First-principles data

At the PBEsol level, TiMn2Cd (space group P4/mmm) (remark: doubtful) shows a theoretical VBM–CBM gap of 0.00 eV.
According to r2SCAN, a (10-10)-oriented SrCa2MgAu4 surface (space group R-3m) (film 7.2 angstroms in thickness) (remark: doubtful) has a mean density of states in a window of roughly ±0.2 eV centred on EF of 0.521 states/eV per atom.
At the r2SCAN+rVV10 level, a neutral La vacancy (7-fold site) in La5Sn3Br (space group P63/mcm) (36-atom cell) shows a mean density of states in a window of roughly ±0.4 eV centred on EF of 0.691 states/eV per atom.
At the HSE06 level, a (1 0 0)-oriented Ta6CrRu surface (space group I4/mmm) (film 6.7 angstroms in thickness) shows a theoretical VBM–CBM gap of 0.00 eV.
At the HSE06 level, a (0 1 0)-oriented TiGa2F8 surface (space group C2/m) (film 3.4 angstroms in thickness) shows an average nearest-neighbour interatomic distance of 1.822 Å, a distance between the top and bottom atomic planes of the slab of 2.567 Å and a smallest interatomic separation of 1.802 Å.
According to HSE06, Mo6CoPt (space group P4/mmm) has a mean density of states in a window of roughly ±0.4 eV centred on EF of 0.742 states/eV per atom.
At the HSEsol level, Ba2AgAuSb2 (space group P-6m2) shows a mean density of states in a window of roughly ±0.4 eV centred on EF of 0.041 states/eV per atom.
According to PBEsol, Ti2TaSi6 (space group C222) has a ΔEf of -0.65 eV/atom.
At the PBEsol level, a neutral missing Mn atom (site 1 of 4) in Hf3NbMn8 (space group R3m) (36-site supercell, all Δμ = 0 relative to the elemental phases) shows a formation enthalpy of 2.64 eV.
According to SCAN, a sheet of In2Ga2S3Se (space group Cm) (1 layer) has a theoretical smallest direct gap of 2.335 eV.
According to MACE-MPA-0 (machine-learned potential), Nb3Se2 (space group I4/mmm) (remark: doubtful: it includes the strain energy of another functional's geometry) has a ΔEf of -0.63 eV/atom.
At the BEEF-vdW level, a two-dimensional crystal of FeGeOSe (space group Pca21) (1-layer) (remark: not the ground state) shows a maximum site-projected spin moment of 3.457 μ_B.
At the r2SCAN level, Hg-site Au in Cd3HgSe4 (space group Pmn21) (1/4 substitution) shows a theoretical width of the largest electronic gap close to EF of 0.476 eV and a theoretical HOMO-LUMO gap of 0.000 eV.
According to HSE06, Zr6FeSi2 (space group P31m) has a mean density of states in a window of roughly ±0.4 eV centred on EF of 0.787 states/eV per atom.
According to r2SCAN, CaAu4P2 (space group P42/mnm) (remark: doubtful: the cell's symmetry or starting geometry may have kept it from a lower structure) has a ΔEf of -0.34 eV/atom.
At the PBEsol level, In-site Gd in chalcopyrite copper indium selenide (space group I-42d) (1/8 substitution) shows a cell parameter a of 5.783 Å, a cell length c of 11.68 Å, a mean dopant–neighbour distance over the 4 closest atoms of 2.742 Å and a lattice volume change on a per-atom basis of 0.998 %.
According to SevenNet-0 (machine-learned potential), N-site As in Hf2ZrAgN (space group P2/m) (1/6 substitution) has a ΔE_sub of 5.27 eV.
According to HSE06, a (1 1 0)-oriented Pd4AgO8 surface (space group C2/m) (film 5.2 angstroms in thickness) (remark: doubtful: it includes the strain energy of another functional's geometry) has a surface energy σ of 1.11 J/m2.
At the BLYP level, a neutral missing Mg atom (next to 2 Cu, 1 Ir, 5 La and 4 Mg) in Mg4La2IrCu (space group Amm2) (24-atom simulation cell) shows a mean density of states in a window of roughly ±0.4 eV centred on EF of 0.658 states/eV per atom.
At the PBEsol level, IrInO4 (space group P21/c) shows a mean atomic volume of 11.7 Å^3/atom.
According to HSE06, CdZn3Te4 (space group P-4m2) has a theoretical width of the largest electronic gap close to EF of 1.968 eV and a theoretical HOMO-LUMO gap of 1.968 eV.
At the PBE0 level, Zr3TiO8 (space group I-42m) shows a theoretical width of the largest electronic gap close to EF of 5.832 eV and a theoretical HOMO-LUMO gap of 5.832 eV.
According to r2SCAN, the (010) surface of Al2B2N3As (space group Cm) (4.0 Å film) (remark: doubtful: a label or description may not fit the structure that was computed) has a theoretical VBM–CBM gap of 1.13 eV.
At the HSE06 level, Ba2TeH2 (space group I4/mmm) shows a theoretical VBM–CBM gap of 2.41 eV.
At the CHGNet 0.3.0 (machine-learned potential) level, a (11-20)-oriented UBi2O6 surface (space group P-3m1) (film 5.8 angstroms in thickness) shows a surface energy σ of 0.34 J/m2.
According to RS-DDH, neutral S on the Cl site in AlSCl (space group P21/m) (48-atom simulation cell) (remark: doubtful) has a theoretical width of the largest electronic gap close to EF of 3.207 eV.
At the r2SCAN level, Ti5TaAl6 (space group Cmmm) shows a mean density of states in a window of roughly ±0.4 eV centred on EF of 0.708 states/eV per atom.
According to r2SCAN, Cl-site O in Cs3Cl2Br (space group P-3m1) (1/8 substitution) has a cell parameter a of 4.998 Å, a cell length c of 12.13 Å, a mean dopant–neighbour distance over the 6 closest atoms of 3.310 Å and a lattice volume change on a per-atom basis of -2.592 %.
At the HSE06 level, Sc4RhPd2Au (space group R-3m) shows a mean density of states in a window of roughly ±0.2 eV centred on EF of 0.483 states/eV per atom.
According to PBEsol, the (010) surface of ZrCoGe (space group Pnma) (7.8 Å film) has a work function Φ of 4.31 eV.
At the PBEsol level, a neutral missing Au atom in Sc3Au2CuZn3 (space group P31m) (27-site supercell, all Δμ = 0 relative to the elemental phases) shows a formation enthalpy of 2.10 eV.
According to LDA, a (0 0 1)-oriented ScZrCoSi2 surface (space group C2/m) (film 8.2 angstroms in thickness) has a mean density of states in a window of roughly ±0.2 eV centred on EF of 1.004 states/eV per atom.